DFT results

Formula  System  Theory  Remark  Result
a free-standing (010) film of 6 cation layers cut from polar orthorhombic (Pca21) HfO2  polar axis c, with 2 NH3 taken up on each face per 26 Å² cell  one-shot HSE06 on r2SCAN+rVV10 orbitals and geometries  this method missed its lab check; sensitive to the arrangement of H; the k-mesh can miss a band edge  IE from the bulk valence band edge (two-face mean) 6.05 eV
unsupported (100) nanosheet comprising 5 cationic layers of orthorhombic Pbcn-ZrO2  indices based on a 5.0 × 5.6 × 5.2 Å unit cell, bare surfaces  r2SCAN+rVV10  not checked against measurements; the Pbcn crystal isn't quite a minimum; it may have no barrier to the lower form; only metastable; the k-mesh can miss a band edge  ionisation energy (mean of both faces) 7.33 eV; E_vac − E_CBM averaged over both faces 3.31 eV; theoretical band gap (counting any surface states) 4.0 eV
freestanding (11-20)-oriented α-Al2O3 (corundum structure, R-3c) film 10 cation layers thick  indices based on a 4.8 × 4.8 × 13.0 Å unit cell, bare surfaces  one-shot HSE06 on r2SCAN+rVV10 orbitals and geometries  not checked against measurements; the k-mesh can miss a band edge  ionisation energy (mean of both faces) 8.11 eV; E_vac − E_CBM averaged over both faces 3.02 eV; theoretical band gap (counting any surface states) 5.1 eV
m-Hf0.5Zr0.5O2 (011) slab in vacuum (P21/c, 8 cation layers)  alternating Hf and Zr planes, 3 O replaced by NH per 38 Å² cell on each surface  HSE06 on r2SCAN+rVV10 geometries  not checked against measurements; sensitive to the arrangement of H; the k-mesh can miss a band edge  higher of the two faces' vacuum levels minus the valence band edge energy 5.87 eV; IE (lower-E_vac face) 5.84 eV; EEA on the high-vacuum-level side of the film 1.20 eV; electron affinity (EA) on the lower-vacuum-level side 1.17 eV; theoretical band gap (counting any surface states) 4.7 eV
unsupported (101) thin film of I41/amd anatase TiO2 with a thickness of 4 metal-atom layers  2×1 cell, with 2 × (O replaced by 2 F) on each face per 39 Å² cell  one-shot HSE06 on r2SCAN+rVV10 orbitals and geometries  not checked against measurements; the k-mesh can miss a band edge  ionisation energy (mean of both faces) 10.30 eV